DFT results

Task: estimate the r2SCAN+rVV10 result for a sheet of NbMoSe4 (space group Cm) (1 layer) (remark: doubtful: it includes the strain energy of another functional's geometry).
Answer: formation energy -0.8 eV per atom

Task: estimate the PET-OMat-S (machine-learned potential) result for C1 Ge1 Sn2 (space group R3m).
Answer: formation energy 0.6 eV per atom